SnGe3Se8 in P-4
functional: PBEsol
effective mass of electrons: 0.35 m0

ordered Mg0.5Cd0.5Te in R3m, no. 160, biaxially strained by +1.5% in the (0001) plane, cell otherwise fixed
functional: GLLB-SC
effective mass of electrons: 0.14 m0

LuLi2Cl5 in I4/m, no. 87, uniaxial strain ∥ [110]: -0.75%
functional: WC
remark: doubtful
effective mass of electrons: 1.12 m0

ferroelectric LiNbO3 in R3c, -1.2% uniaxial strain along [0001]
functional: PBE
remark: doubtful
effective mass of electrons: 1.11 m0

monoclinic ZrO2 in P21/c, -1.5% biaxial strain in the (010) plane, other dimensions held
functional: PBE
effective mass of electrons: 1.33 m0

Ti2N2O in Imm2, no. 44, with the lattice vectors of Ge2N2O
functional: PBE+U
effective mass of electrons: 0.57 m0

GeHfO4 in P-6m2, no. 187
functional: PBE
effective mass of electrons: 0.68 m0

RbOH in Cmcm, no. 63, +4.5% shear deformation between [010] and [001]
functional: PBE
effective mass of electrons: 0.48 m0

TiO2-II
functional: GLLB-SC
effective mass of electrons: 2.10 m0
measured: TiO2 (anatase, I41/amd): electron mass = 1 m_e (single crystal)

Mg3F2Br4 in I4/mmm, no. 139, ε_biax = -1.2% in the (001) plane
functional: PBEsol
effective mass of electrons: 0.39 m0

NiBr2 in R-3m
functional: r2SCAN
remark: doubtful
effective mass of electrons: 1.40 m0

In3I2Br in P-6m2, no. 187
functional: revPBE
effective mass of electrons: 0.22 m0

Mg4GeSiO8 in P3m1, +1.6% uniaxial strain along [0001], other dimensions held
functional: rev-vdW-DF2
effective mass of electrons: 0.40 m0

ordered MoSe1.25Te0.75 in P3m1, no. 156
functional: optB86b-vdW
remark: doubtful: the gap is so narrow that the bands may be inverted
effective mass of electrons: 0.56 m0

CdCl2 in R-3m, no. 166
functional: PBE+D3(BJ)
effective mass of electrons: 0.38 m0

ordered CdSe0.4Te0.6 in I-4m2, no. 119
functional: AM05+U
effective mass of electrons: 0.05 m0

ordered RbCl0.6Br0.4 in Immm, no. 71, biaxially strained by +1% in the (001) plane, cell otherwise fixed
functional: optB88-vdW
effective mass of electrons: 0.39 m0

ordered Cd0.5Zn0.5S0.75Se0.25 in P3m1, no. 156
functional: LDA
effective mass of electrons: 0.12 m0

Li3N in P6/mmm, +1% biaxial strain in the (0001) plane
functional: PBEsol
effective mass of electrons: 0.31 m0

MgHgS2 in R3m
functional: PBEsol
effective mass of electrons: 0.10 m0

H2O in P4_2nm, no. 102, uniaxial strain ∥ [001]: +3.6%
functional: GLLB-SC
effective mass of electrons: 0.50 m0

Hf2N2S in P6_3/mmc, no. 194, ε_biax = -4.5% in the (0001) plane
functional: revPBE
effective mass of electrons: 0.39 m0

Sn3S2Se4 in P3m1, no. 156
functional: PBE+D3(BJ)
effective mass of electrons: 0.30 m0

δ-MgB2H8, ε_biax = -1% in the (100) plane
functional: PBEsol
effective mass of electrons: 0.60 m0

sinoite (Si2N2O), biaxially strained by -2.4% in the (001) plane, cell otherwise fixed
functional: PBEsol+D3(BJ)
effective mass of electrons: 0.45 m0

ordered Mg0.2Zn0.8O in Cm, no. 8, ε_biax = -2% in the (100) plane
functional: PBE
effective mass of electrons: 0.19 m0

ilmenite-type TiCdO3
functional: mBJ
effective mass of electrons: 2.82 m0

NbAlCs4Br12 in R-3m, no. 166
functional: PBE
remark: doubtful: the gap is so narrow that the bands may be inverted
effective mass of electrons: 2.54 m0

ordered Ge0.25Si0.75 in P3m1, no. 156, ε_biax = -3% in the (0001) plane
functional: r2SCAN
effective mass of electrons: 0.25 m0

Sc2InAl3N6 in Cm, -3% biaxial strain in the (001) plane
functional: PBEsol
effective mass of electrons: 0.54 m0

YLuAl2O6 in P-3m1, +1.6% biaxial strain in the (0001) plane, other dimensions held
functional: PBE
remark: doubtful
effective mass of electrons: 0.37 m0

1T-HfS2 in P-3m1, no. 164, ε = +2% along [1-100], all other strain components zero
functional: PBE+D3(BJ)
remark: doubtful
effective mass of electrons: 0.57 m0